Simulation summary

With PBE+D3, we obtain for Sn₃S₄TeSe in P3m1, #156 an average volume per atom of 25.4 Å³/atom.

With GFN1-xTB (tight binding), we obtain for SnGe in Imm2, #44 an average volume per atom of 28.3 Å³/atom.